First-principles data

Calculations on MgAu4Sn in F-43m with LDA yield a lowest optical phonon at the zone centre (negative if imaginary) of -66.15 cm⁻¹. Calculations on VMnGa in I4mm (-1.5% uniaxial strain along [001]) with r2SCAN yield a lowest optical phonon at the zone centre (negative if imaginary) of 196.3 cm⁻¹. Calculations on La4Ag3Zn in P4/mmm (at 2 GPa) with HSE06 yield a lowest optical phonon at the zone centre (negative if imaginary) of 40.79 cm⁻¹. With MACE-MPA-0+D3(BJ) (machine-learned potential), we obtain for BiSbAlS4Br in Cm (-1.6% biaxial strain in the (001) plane) a lowest optical phonon at the zone centre (negative if imaginary) of 50.36 cm⁻¹. With PBEsol, we obtain for Cu2AlGa3O8 in R-3m, No. 166 a lowest optical phonon at the zone centre (negative if imaginary) of 126.5 cm⁻¹. With PET-OMAD-S (machine-learned potential), we obtain for Ba2AuO2I in R-3m a lowest optical phonon at the zone centre (negative if imaginary) of 35.66 cm⁻¹, a mean lattice thermal conductivity at 300 K of 1.795 W/(m K), a lattice thermal conductivity across the c axis at 300 K of 1.922 W/(m K), a lattice thermal conductivity along the c axis at 300 K of 1.542 W/(m K) and a mean lattice thermal conductivity at 300 K with a single isotope of each element of 1.797 W/(m K). With rev-vdW-DF2, we obtain for Bi2S2Te in C2/m a lowest optical phonon at the zone centre (negative if imaginary) of 46.46 cm⁻¹. Calculations on Mg2TeH2 in I4/mmm, No. 139 with PBEsol yield a lowest optical phonon at the zone centre (negative if imaginary) of 117.3 cm⁻¹. Calculations on Nb5Al in Cmmm, No. 65 with PBEsol yield a lowest optical phonon at the zone centre (negative if imaginary) of 105.4 cm⁻¹. Calculations on InGa4P3Sb2 in R3m, No. 160 (+1.5% biaxial strain in the (0001) plane) with r2SCAN yield a lowest optical phonon at the zone centre (negative if imaginary) of 39.72 cm⁻¹. With rev-vdW-DF2, we obtain for Li3VTe4 in P-43m a lowest optical phonon at the zone centre (negative if imaginary) of 33.34 cm⁻¹. With PBEsol+D3, we obtain for Sb2S2Te in R-3m, No. 166 a lowest optical phonon at the zone centre (negative if imaginary) of 69.47 cm⁻¹. Calculations on SnZrSe4 in I-4 with r2SCAN yield a lowest optical phonon at the zone centre (negative if imaginary) of 43.85 cm⁻¹, a mean lattice thermal conductivity at 300 K of 0.665 W/(m K), a lattice thermal conductivity across the c axis at 300 K of 0.573 W/(m K), a lattice thermal conductivity along the c axis at 300 K of 0.849 W/(m K) and a mean lattice thermal conductivity at 300 K with a single isotope of each element of 0.669 W/(m K). With GFN1-xTB (tight binding), we obtain for In5P4Sb in Imm2 (-3.6% biaxial strain in the (100) plane) a lowest optical phonon at the zone centre (negative if imaginary) of -30.40 cm⁻¹. Calculations on In2AgSn2 in P3m1 with PBEsol yield a lowest optical phonon at the zone centre (negative if imaginary) of 56.37 cm⁻¹. Calculations on As2O3 in P31c, No. 159 (at 5 GPa) with PBEsol yield a lowest optical phonon at the zone centre (negative if imaginary) of 79.39 cm⁻¹, a mean electronic relative permittivity of 5.773, a long-wavelength refractive index (mean over directions) of 2.403 and a birefringence (extraordinary less ordinary index) of 0.223. As measured, As2O3 (claudetite, P21/c) at ambient pressure has a size of the birefringence of 0.14 (greatest minus least index). As measured, As2O3 (isotropic, octahedral form, Fd-3m) at ambient pressure has a refractive index of 1.755 (at 589 nm, made by sublimation). With LDA, we obtain for Heusler MnCo2Si a lowest optical phonon at the zone centre (negative if imaginary) of 270.3 cm⁻¹. Calculations on Ca2CdNSb in P4/mmm, No. 123 (on the lattice of Ca2ZnNSb) with HSE12 yield a lowest optical phonon at the zone centre (negative if imaginary) of -42.72 cm⁻¹. Calculations on Zr4PdAu in P4/mmm, No. 123 with BEEF-vdW yield a lowest optical phonon at the zone centre (negative if imaginary) of 62.93 cm⁻¹. With r2SCAN, we obtain for K2TlPBr6 in R-3 a lowest optical phonon at the zone centre (negative if imaginary) of 22.79 cm⁻¹, a mean electronic relative permittivity of 4.563 and a long-wavelength refractive index (mean over directions) of 2.136. Calculations on MgLa2Al in Fm-3m with PET-OMAD-S (machine-learned potential) yield a lowest optical phonon at the zone centre (negative if imaginary) of 105.5 cm⁻¹. With PET-OMat-S (machine-learned potential), we obtain for WPtGe in P4/nmm a lowest optical phonon at the zone centre (negative if imaginary) of 23.48 cm⁻¹. With r2SCAN, we obtain for LaAgMo2O8 in I-4, No. 82 (+3% biaxial strain in the (001) plane, other dimensions held) a lowest optical phonon at the zone centre (negative if imaginary) of 55.31 cm⁻¹, a mean electronic relative permittivity of 4.204, a long-wavelength refractive index (mean over directions) of 2.050 and a birefringence (extraordinary less ordinary index) of -0.022. With PBEsol, we obtain for GdVO4 in P4/nbm (-2% uniaxial strain along [110]) a lowest optical phonon at the zone centre (negative if imaginary) of 103.4 cm⁻¹.